Simulation summary

rev-vdW-DF2 gives the reaction Ti(N(CH3)2)3Cp(NH)* → Ti(N(CH3)2)2Cp(NH)* + N(CH3)2* on N/Ti-terminated TiN(100) a transition-state Ti–N bond length for the bond being broken of 2.72 Å, a magnitude of the imaginary frequency at the transition state in the rigid-slab approximation of 59 cm^-1, a total net Bader charge of the adsorbed species in the TS geometry of -1.17 e and a ZPE(TS) − ZPE(reactant state) of -0.02 eV.

rev-vdW-DF2 predicts that the reaction Ti(N(CH3)2)2Cl* → Ti(N(CH3)2)Cl* + N(CH3)2* on Si-terminated C54-TiSi2(111) has a transition-state Ti–N bond length for the bond being broken of 2.91 Å, a magnitude of the imaginary frequency at the transition state in the rigid-slab approximation of 42 cm^-1, a total net Bader charge of the adsorbed species in the TS geometry of -0.62 e and a ZPE(TS) − ZPE(reactant state) of -0.02 eV.